DFT results

We ran GAM on tetragonal SnTl2Te (space group No. 122) (remark: without LO-TO splitting) and found that its highest-frequency Γ mode without LO–TO splitting is 125 1/cm.
We ran r2SCAN+rVV10 on monoclinic GaAlIn2Se4 (space group No. 5) and found that its volume per atom is 26.0 A^3/atom.
When rhombohedral MnRu (space group No. 166) is calculated with DFT (r2SCAN) (remark: not the ground state; doubtful), the electronic DOS in a window of about ±0.2 eV centered on the Fermi energy is 1.452 states/eV per atom and the Fermi-surface average of vF is 3.409 10⁵ m/s.
When cubic PbRhZrLi (space group No. 216) is calculated with hybrid DFT (HSE06), the calculated band gap is 1.60 eV.